DFT results

According to r2SCAN, Mg2AlSi2 (space group P-1) has a formation energy from the elements of 0.00 eV atom⁻¹.